- BaSnSb2 (I4/mcm, No. 140): HSE06 with spin-orbit coupling calculated E_gap 0.00 eV
- ReAg63Al8 (I4/mmm, No. 139): DFT-r2SCAN calculated E_gap 0.00 eV
- Sc6Cu6Be14Zn3 (R-3m): DFT-r2SCAN calculated E_gap 0.00 eV
- La2Be31Si2 (P-6, No. 174): DFT-r2SCAN calculated E_gap 0.00 eV
- Au2MoO4 (P42/mcm, No. 132): DFT-HSE06 calculated E_gap 0.82 eV
- LiMg5Nb5O17(SO4) (P1, No. 1): r2SCANh calculated E_gap 5.01 eV
- Ba2YAlO5 (P21/m, No. 11): DFT-HSE06 calculated E_gap 5.09 eV
- 6H-SiC (P63mc): evGW0 calculated E_gap 3.35 eV; vs experiment: band gap 3.02 eV (6H)
- beta-MnO2 (P42/mnm, No. 136): DFT-HSE06 calculated E_gap 2.19 eV; vs experiment: band gap 0.26 eV (β)
- Nd2Be2O5 (C2/c, No. 15): DFT-r2SCAN (remark: 4f levels left out) calculated E_gap 4.68 eV
- Ru4Al2Si (Pnma): DFT-r2SCAN calculated E_gap 0.00 eV
- Bi3SBr7 (P3m1, No. 156): DFT-HSE06 calculated E_gap 2.96 eV